* low-cristobalite SiO2(101) (single-silanol coverage: 4.9 nm⁻²), band of the O-H stretch of hydrogen-bonded OH2 bonded to Y (one mode per cell) at the reacting site before the step Y-O-H* + HfCl4 → Y-O-HfCl3* + HCl (earlier: YCp3 binds at O-H and loses Cp as CpH, then H2O replaces the grafted group's Cp with OH, releasing CpH (twice)), 1.6 nm² cell: r2SCAN+rVV10 (remark: not checked against measurements; one OH had gained or lost an atom beforehand, which the equation doesn't show; noisy force constants) infrared intensity (per cell, field normal to the surface) 140 km/mol
* clean Si(001)-2×1, with its top two layers of Ge, band of the Ge-H stretch of GeH bonded to three Ge (one mode per cell) at the reacting site after the step AsH3(g) → AsH2* + H* (at the two atoms of one dimer (bare Ge and bare Ge)), 2.4 nm² cell: rev-vdW-DF2 (remark: not checked against measurements; the product may have lower forms) infrared intensity (per cell, field normal to the surface) 18 km/mol
* clean β-Ga2O3(010) surface, band of the rock of CH3 bonded to Si (mixed with the antisymmetric Si-C stretch of CH3 bonded to Si; the 2nd highest in wavenumber of 3 such; 2 modes per cell) at the reacting site after the step SiMe3(NMe2) → SiMe3* + NMe2*, 1.4 nm² cell: rev-vdW-DF2 (remark: not checked against measurements; the product may have lower forms) infrared intensity (per cell, field normal to the surface) 10 km/mol
* Ru(0001), with a quarter layer of O in hcp hollows (2×2), band of the rock of CH3 bonded to Ru (2 modes per cell) at the reacting site after the step Pt(MeCp)Me3 → Pt(MeCp)Me2* + Me*, 1.0 nm² cell: r2SCAN+rVV10 (remark: not checked against measurements; the product may have lower forms) infrared intensity (per cell, field normal to the surface) 0.0 km/mol
* a-InGaZnO4 with 6.9 surface OH sites per nm², band of the symmetric C-H stretch of CH3 bonded to C (2 modes per cell) at the reacting site before the step O-H* + O-SiH2(NEt2)* → (O)2SiH2* + HNEt2 (earlier: SiH2(NEt2)2 binds at O-H and loses NEt2 as HNEt2), 1.2 nm² cell: PBEsol (remark: not checked against measurements; one small patch, and a learned potential made the glass) infrared intensity (per cell, field normal to the surface) 10 km/mol
* hydroxylated α-Al2O3(0001) (15.3 bridging OH/nm²), band of the O-H stretch of weakly hydrogen-bonded OH bonded to two Al (the higher in wavenumber of 2 such; one mode per cell) at the reacting site before the step O-SiMe3* + Al2Me6 → O-Al2Me5* + SiMe4 (earlier: SiMe3(NMe2) binds at O-H and loses NMe2 as HNMe2), 1.4 nm² cell: rev-vdW-DF2 (remark: not checked against measurements) infrared intensity (per cell, field normal to the surface) 54 km/mol
* GaN(0001) covered by 3/4 ML OH + 1/4 ML H2O at Ga atop sites, band of the torsion of OH bonded to Ga (mixed with the Ga-O stretch of OH bonded to Ga; the highest in wavenumber of 4 such; one mode per cell), 1.0 nm² cell: PBEsol (remark: not checked against measurements; the slab has an unscreened polarization field; another conformer than in r2SCAN+rVV10; rough, from few k-points) infrared intensity (per cell, summed over both in-plane directions) 31 km/mol
* hydroxylated m-ZrO2(-111) surface at a bridging OH coverage of 4.5 nm⁻², band of the antisymmetric Hf-O stretch of O bonded to Hf and Zr (mixed with the Zr-O stretch of O bonded to Hf and Zr; antisymmetric Zr-O stretch of O bonded to Hf and three Zr; 2 modes per cell) at the reacting site after the step O-H* + O-HfCl3* → (O)2HfCl2* + HCl (earlier: HfCl4 binds at O-H and loses Cl as HCl), 1.3 nm² cell: rev-vdW-DF2 (remark: not checked against measurements; the product may have lower forms; less sure, as it couples to atoms that were held) infrared intensity (per cell, field normal to the surface) 6.1 km/mol
* clean Al(111) surface, band of the rock of CH3 bonded to Si (mixed with the antisymmetric Si-C stretch of CH3 bonded to Si; the 2nd highest in wavenumber of 3 such; 2 modes per cell) at the reacting site before the step SiMe3* → SiMe2* + Me* (earlier: SiMe3(NMe2) dissociates at its bond to NMe2), 1.1 nm² cell: r2SCAN+rVV10 (remark: not checked against measurements) infrared intensity (per cell, field normal to the surface) 0.2 km/mol
* β-Si3N4(0001) with 6.0 NH2 and 6.0 NH per nm², band of the wag of BH2 bonded to B and N (mixed with the twist of BH2 bonded to B and N; the higher in wavenumber of 2 such; one mode per cell) at the reacting site after the step N-H* + B2H6 → N-B2H5* + H2, 1.5 nm² cell: r2SCAN+rVV10 (remark: not checked against measurements; the product may have lower forms) infrared intensity (per cell, field normal to the surface) 30 km/mol
* clean Si0.75Ge0.25(001)-2×1, band of the Si-H stretch of SiH bonded to three Si (one mode per cell) at the reacting site after the step PH3(g) → PH2* + H* (at the two atoms of one dimer (bare Si and bare Si)), 2.4 nm² cell: PBEsol (remark: not checked against measurements; the product may have lower forms; rough, from few k-points) infrared intensity (per cell, summed over both in-plane directions) 17 km/mol
* iridium(111) carrying a quarter monolayer of oxygen in fcc hollows, (2×2), band of the rock of CH3 bonded to Pt (mixed with the bend of CH bonded to two C and Pt; 6 modes per cell) at the reacting site after the step Pt(MeCp)Me3 → C9H15Pt* + H* (Pt(MeCp)Me3 dissociates at a C-H bond of the ring's methyl), 1.0 nm² cell: rev-vdW-DF2 (remark: not checked against measurements; the product may have lower forms) infrared intensity (per cell, field normal to the surface) 12 km/mol
* aminated monoclinic HfO2(001) with 3.8 bridging NH2 and 3.8 bridging OH per nm², band of the antisymmetric N-H stretch of NH2 bonded to two Hf (3 modes per cell) at the reacting site before the step N-H* + HfCl4 → N-HfCl3* + HCl, 1.1 nm² cell: r2SCAN+rVV10 (remark: not checked against measurements) infrared intensity (per cell, field normal to the surface) 3.8 km/mol
* clean Mo(110) surface, band of the antisymmetric deformation of CH3 bonded to two Mo and Pt (mixed with the antisymmetric deformation of CH3 bonded to Pt; the higher in wavenumber of 2 such; one mode per cell) at the reacting site after the step Pt(MeCp)Me3 → Pt(MeCp)Me2* + Me*, 1.1 nm² cell: PBEsol (remark: not checked against measurements; other bonds also changed, which the equation doesn't show; the product may have lower forms) infrared intensity (per cell, field normal to the surface) 0.3 km/mol
* zinc-blende ZnS(110), with one H2S for each top Zn, a third of them split into SH and H, band of the S-H stretch of weakly hydrogen-bonded SH2 bonded to Zn (the 2nd highest in wavenumber of 4 such; one mode per cell), 1.2 nm² cell: PBEsol (remark: not checked against measurements) infrared intensity (per cell, field normal to the surface) 0.7 km/mol
* Ge(100)-(2×1), with one H on each dimer atom, band of the C-H stretch of CH2 bonded to C and N (the lower in wavenumber of 2 such; one mode per cell) at the reacting site after the step Ge-H* + Hf(NEtMe)4 → Ge-NEtMe* + HfH(NEtMe)3, 1.3 nm² cell: rev-vdW-DF2 (remark: not checked against measurements; the product may have lower forms) infrared intensity (per cell, field normal to the surface) 0.3 km/mol
* bare bixbyite In2O3(111), band of the symmetric Mo-O stretch of O bonded to In and Mo (one mode per cell) at the reacting site after the step MoO2Cl2 → MoO2Cl* + Cl*, 1.8 nm² cell: PBEsol (remark: not checked against measurements; other bonds also changed, which the equation doesn't show; the product may have lower forms; rough, from few k-points) infrared intensity (per cell, summed over both in-plane directions) 3.8 km/mol
* half a monolayer of O in threefold-hollow sites on W(110), 2×1, band of the antisymmetric C-H stretch of CH3 bonded to N (3 modes per cell) at the reacting site after the step SiMe3(NMe2) → SiMe3* + NMe2*, 1.1 nm² cell: PBEsol (remark: not checked against measurements; the product may have lower forms) infrared intensity (per cell, field normal to the surface) 6.2 km/mol